CaMg2 (space group Fd-3m) by r²SCAN -> room-temperature resistivity 9.3 μΩ·cm
rhombohedral scandium magnesium nitride ScMg9N2 (space group #160) by GGA-PBEsol -> room-temperature resistivity 10.0 μΩ·cm
orthorhombic calcium yttrium aluminum germanide CaYAlGe2 (space group #62) by r²SCAN -> room-temperature resistivity 31.1 μΩ·cm
cubic sodium barium tantalum oxide Na3BaTa4O12 (space group #204) by r²SCAN -> room-temperature resistivity 29.5 μΩ·cm
Li6Pd5As (space group P2/m) by r²SCAN -> room-temperature resistivity 11.1 μΩ·cm
cubic Y4PtAu3Sn4 intermetallic (space group #215) by r²SCAN -> room-temperature resistivity 26.9 μΩ·cm
ReRu3Si4 (space group Im-3m) by r²SCAN -> room-temperature resistivity 12.2 μΩ·cm
rhombohedral ZrTi2B4C (space group #166) by r²SCAN -> room-temperature resistivity 6.5 μΩ·cm